oxygen interstitial near the heterointerface of an amorphous Al2O3 film on amorphous InGaZn4O7, 6.4 Å from interface 2 in a-InGaZn4O7, bonded to 3 In for q = 0 and to 3 In for q = -2 | HSE06 (remark: one site in one model; a metastable level; the glass itself may hold the carrier; the defect moves or rebonds away from this site; its depth differs with its charge; this method missed its lab check) | Et − Ev (0/-1), a-InGaZn4O7 2.26 eV | separation between the amorphous InGaZn4O7 conduction-band edge and the 0/-1 trap level, EC − Et 0.22 eV | Et − Ev (0/-1), a-Al2O3 2.43 eV | separation between the amorphous Al2O3 conduction-band edge and the 0/-1 trap level, EC − Et 3.01 eV